{"formula": "cadmium cyanamide", "sg": "R-3m", "case": "substitutional Hf impurity at the Cd site, 1 of 8 replaced", "xc": "r²SCAN+rVV10", "remark": "doubtful: it includes the strain energy of another functional's geometry", "substitution energy [eV]": -1.32}
{"formula": "L12 PdCu3", "case": "substitutional Sn impurity at the Pd site, 1 of 8 replaced", "xc": "DFT (r2SCAN)", "substitution energy [eV]": 0.29}